Simulation summary

When Ca$_{2}$Sn$_{2}$SbP (P4mm, #99) is calculated with LAK, the theoretical energy gap is 0.0 eV.